AuLa4Ru2 (space group #9) / r²SCAN / ΔEf -0.43 eV atom⁻¹
AmF8Fr3 (space group #139) / r²SCAN / per-atom electron population of the occupied Am(6d) states 1.1 / occupied Am 6d band center relative to the valence band maximum -3.15 eV / per-atom electron population of the occupied Am(5f) states 5.5 / occupied Am 5f band center relative to the valence band maximum -1.71 eV / per-atom electron population of the occupied F(2p) states 5.5 / occupied F 2p band center relative to the valence band maximum -1.91 eV
GaSn3Sr2Zn4 (space group #115) / r²SCAN / per-atom electron population of the occupied Sn(5s) states 1.7 / occupied Sn 5s band center relative to the Fermi level -7.67 eV / per-atom electron population of the occupied Sn(5p) states 3.9 / occupied Sn 5p band center relative to the Fermi level -2.68 eV
AuInPt2 (space group #47) / r²SCAN / Re(ε) at 633 nm -4.6 / ε″(633 nm) 16
K5O2Br (space group Cmcm) / r2SCAN+rVV10 / dNN(K–O) 2.55 Å / dNN(K–Br) 3.23 Å
Y2HfNbN4 (space group P2/m) / r²SCAN / Vzz(Hf) -2.52 ×10²¹ V/m² / asymmetry parameter η of the Hf EFG tensor 0.48 / Hf quadrupolar coupling constant CQ (absolute value) 206 MHz / highest-frequency Hf NQR line 43.0 MHz / Vzz(Nb) -1.75 ×10²¹ V/m² / asymmetry parameter η of the Nb EFG tensor 0.88
CuLuSi (space group #194) / r²SCAN / shear modulus G 65.1 GPa / elastic modulus 162 GPa / ν 0.24 / crystallographic density Dx 8.50 g/cm³ / bulk modulus 99.1 GPa / universal anisotropy index A^U 0.83
Os2OBr8 (space group C2/m) / r2SCAN+rVV10 shifted to the HSE06 gap / theoretical absorption onset relative to the band gap 0.14 eV / direct absorption onset at α = 10 μm⁻¹ 1.42 eV / 589 nm absorption coefficient due to k-conserving transitions 36 per μm / limiting efficiency of a 0.5-micrometre-thick solar cell based on the direct absorption spectrum 28.1 %
BaMnSiSe4 (space group P21/m) / r2SCAN+rVV10 / elastic stiffness C46 -0.4 GPa
calcium arsenate (space group #12) / r²SCAN / pressure coefficient of the band gap dE_g/dP 44.0 meV/GPa / theoretical V(dE_g/dV) -4.40 eV / theoretical derivative of the smallest direct gap with respect to ln V -4.27 eV / bulk modulus 99.9 GPa
BaZn2Ga2 (space group I4/mmm) / r²SCAN / per-atom electron population of the occupied Ba(5p) states 6.0 / occupied Ba 5p band center relative to the Fermi level -13.30 eV / per-atom electron population of the occupied Zn(3d) states 10 / occupied Zn 3d band center relative to the Fermi level -7.30 eV / per-atom electron population of the occupied Ga(4s) states 1.5 / occupied Ga 4s band center relative to the Fermi level -5.75 eV
Al3AuSi2Zr3 (space group #189) / r²SCAN / Al quadrupolar coupling constant CQ (absolute value) 3.13 MHz / highest-frequency Al NQR line 0.909 MHz / Vzz(Si) -2.12 ×10²¹ V/m² / asymmetry parameter η of the Si EFG tensor 0.00
CdCsF6In (space group #74) / r²SCAN / dNN(In–F) 2.06 Å / dNN(Cd–F) 2.17 Å / dNN(Cs–F) 3.06 Å
ordered Rb1.5Na0.5BO3 (space group #164) / HSE / maximum absolute local magnetic moment on O (atomic-sphere integration) 0.23 μ_B
Br2I4Pb3 (space group #166) / r2SCAN+rVV10 / theoretical direct band gap with SOC 1.76 eV
ordered Rb1.5Na0.5AuSb (space group #6) / r2SCAN+rVV10 / avg. Bader vol. (Rb) 29.4 Å³ / avg. Bader vol. (Na) 13.0 Å³ / avg. Bader vol. (Au) 35.0 Å³ / avg. Bader vol. (Sb) 49.7 Å³
YHf2P3 (space group Immm) / r²SCAN / Fermi-level DOS including spin-orbit effects 0.32 per eV per atom / binding energy per atom relative to free atoms (SOC included) 5.90 eV atom⁻¹
BaO18V13 (space group #2) / HSE / theoretical bandgap energy 1.38 eV
Na3LiPa2S6 (space group C2/m) / r2SCAN shifted to the HSE06 gap / theoretical absorption onset relative to the band gap 0.00 eV / direct absorption onset at α = 10 μm⁻¹ 4.65 eV / 589 nm absorption coefficient due to k-conserving transitions 0.00 per μm / limiting efficiency of a 0.5-micrometre-thick solar cell based on the direct absorption spectrum 14.5 %
Ag2AuCl8Na (space group #10) / r2SCAN+rVV10 / electron band mass 9.20 m0
As8Hf5Sc3 (space group #166) / r²SCAN / dNN(Hf–As) 2.70 Å / dNN(Sc–As) 2.71 Å
CdCl2IK (space group #63) / r2SCAN+rVV10 / me*[100] 0.34 m0 / electron mass parallel to the c-axis 0.38 m0 / electron mass parallel to the b-axis 0.64 m0
Na4NiO6Po (space group #2) / r2SCAN+U / Vzz(Ni) 1.23 ×10²¹ V/m² / asymmetry parameter η of the Ni EFG tensor 0.66 / Ni quadrupolar coupling constant CQ (absolute value) 4.80 MHz / highest-frequency Ni NQR line 2.57 MHz / Vzz(Po) -4.80 ×10²¹ V/m² / asymmetry parameter η of the Po EFG tensor 0.37
Mg3Zr (space group #129) / r²SCAN / avg. Bader vol. (Mg) 21.4 Å³ / avg. Bader vol. (Zr) 26.9 Å³
ZnGa2AlAs4 (space group I-42m) / r²SCAN / interband part of Im ε(ω) at a photon energy of 0.5 eV 4.4 / interband part of Im ε(ω) at a photon energy of 0.75 eV 8.1 / interband part of Im ε(ω) at a photon energy of 1 eV 8.2 / interband part of Im ε(ω) at a photon energy of 1.25 eV 4.3 / interband part of Im ε(ω) at a photon energy of 1.5 eV 2.4 / interband part of Im ε(ω) at a photon energy of 2 eV 0.97
AgInSnY (space group #47) / r²SCAN / elastic stiffness C11 116 GPa / elastic stiffness C12 55.9 GPa / elastic stiffness C13 50.3 GPa / elastic stiffness C22 121 GPa / elastic stiffness C23 42.4 GPa / elastic stiffness C33 101 GPa
ordered Y3CSe1.5S0.5 (space group #12) / r²SCAN / interband part of Im ε(ω) at a photon energy of 0.5 eV 18 / interband part of Im ε(ω) at a photon energy of 0.75 eV 9.2 / interband part of Im ε(ω) at a photon energy of 1 eV 5.0 / interband part of Im ε(ω) at a photon energy of 1.25 eV 2.8 / interband part of Im ε(ω) at a photon energy of 1.5 eV 2.1 / interband part of Im ε(ω) at a photon energy of 2 eV 4.6
Ra3Mg2As4 (space group C2/m) / HSE / theoretical bandgap energy 0.20 eV
La3PdZn2 (space group P4/mmm) / r²SCAN (remark: metallic, and in good metals electrons carry most of the heat) / B/G 2.97 / speed of sound (longitudinal) 3.41 km/s / transverse speed of sound 1.64 km/s / average elastic wave velocity vm 1.85 km/s / ΘD 186 K / κL,min 0.43 W/m-K
Tb4Si2O7S3 (space group I41/amd) / HSE (remark: 4f levels left out) / theoretical minimum direct band gap 3.61 eV
CrNiO8P2 (space group #11) / r2SCAN+U / bulk elastic modulus 57 GPa
C11H13ON4Cl (space group #1) / r2SCAN+rVV10 / me* (DOS) 3.8 m0 / effective density of states in the conduction band at 300 K 1.9e+20 per cm³ / energy difference between the first and second conduction bands 0.62 eV / hole effective mass mh* 4.4 m0 / hole DOS mass mdh 6.6 m0 / effective density of states at the valence band edge at 300 K 4.3e+20 per cm³